First-principles data

Crystal  Symmetry  Case  measured  Functional  Remark  E_f [eV per atom]
kotulskite (PdTe)  P63/mmc  -  formation enthalpy -37.7 kJ/mol (kotulskite, 298.15 K)  PBEsol  -  -0.38
Al2Ir  P4/mmm  -  -  PBEsol  -  -0.64
GePtZr  F-43m  -  -  PW91  -  -1.02
Mo3N4Nb  P-6m2  -  -  r2SCAN  -  -0.69
Al2N4ScY  P4mm  -  -  LDA  doubtful: it includes the strain energy of another functional's geometry  -1.92
CHf3N2  P-3m1  -  -  PBEsol+SOC  -  -1.62
rock salt CNb  Fm-3m  -  formation enthalpy -139.8 kJ/mol (NaCl type)  r2SCAN  -  -0.70
AuGeLu  P63mc  -  -  WC  doubtful: it includes the strain energy of another functional's geometry  -0.80
Co2MoRh  P4/mmm  -  -  MACE-MPA-0 (machine-learned potential)  -  -0.02
BaZn  Pm-3m  -  -  PBEsol  -  -0.13
LiMgN  F-43m  -  -  PBEsol  -  -0.72
Ta3Ru2Al  P4/mmm  -  -  r2SCAN  -  -0.29
C2NbZr  P4/mmm  (1+1) SL  -  PBE+SOC  doubtful: it includes the strain energy of another functional's geometry  -0.75
TiTaNbAl5  P4/mmm  -  -  PBEsol  -  -0.34
NiCuAl2  P4/mmm  -  -  PBEsol  -  -0.46
zircon LuO4V  -  -  -  LDA  -  -3.31